Simulation summary

compound & symmetry & theory & remark & ΔH_mix relative to Pt2Si (P-62m) and Ni2Si (P-62m) [meV atom⁻¹] \\
\hline
Ni5PtSi3 & Amm2 & DFT-LDA & doubtful: it includes the strain energy of another functional's geometry & 30.74 \\
Ni2Pt4Si3 & #38 & DFT-LDA & doubtful: it includes the strain energy of another functional's geometry & 36.81 \\